PBEsol + Kubo-Greenwood run on trinickel aluminide (space group Pm-3m, No. 221), O atoms dispersed at random in the lattice interstices, c = 2.9/100 per lattice site, FM starting guess, static ions, averaged over current directions (remark: not checked against measurements; any ferromagnetism of this host is weak, and may not be real) finished: residual resistivity of one spin channel alone (spin parallel to the starting moments) = 260 μΩ cm, residual resistivity of one spin channel alone (spin antiparallel to the starting moments) = 130 μΩ cm